Calculated properties

Calculations on the (112) surface plane of Au1 Na3 O2 (space group Ibam) with r2SCAN yield a surface energy of 0.51 J/m².
Calculations on the (100) surface plane of Ge3 Ru8 Ti5 (space group Pm-3m) with r2SCAN (remark: may be polar) yield a surface energy of 2.93 J/m².
Calculations on the (001) surface plane of Li2 Mg1 Nb4 O8 (space group P2/m) with r2SCAN yield a surface energy of 1.12 J/m².
Calculations on the (010) surface plane of Bi1 Ga1 S3 (space group Ama2) with r2SCAN+rVV10 yield a surface energy of 0.11 J/m².
With r2SCAN, we obtain for the (10-10) surface plane of Gd5 Rh11 (space group P3m1) a surface energy of 1.74 J/m².
With r2SCAN, we obtain for the (331) surface plane of Pt7 Sc1 (space group Fm-3m) a surface energy of 1.93 J/m².
With r2SCAN+U+rVV10, we obtain for the (100) surface plane of F15 Ti4 (space group P21) a surface energy of 0.21 J/m².
Calculations on the (20-23) surface plane of N2 Pd1 Re1 (space group P63/mmc) with r2SCAN yield a surface energy of 2.52 J/m².